First-principles data

Ti₃SiC₂ (space group P6₃/mmc), bound O–vacancy pair, with the vacancy on the Ti site,, minimum-energy V_Ti site, O neighbors: 3 Ti, one Si relocated to give Si_Ti + V_Si | PBEsol on rescaled r2SCAN geometries (remark: not checked against measurements; the lowest interstitial has a host atom off its site, which may take a high barrier to reach; the lone vacancy reconstructs, with one Si atom moved from its own site to a site of Ti) | Eb of interstitial O to the vacancy (no ZPE, Eb > 0 for attraction) 1.31 eV | Eb(O–vacancy) for interstitial O (positive = bound, incl. r²SCAN ZPE) 1.29 eV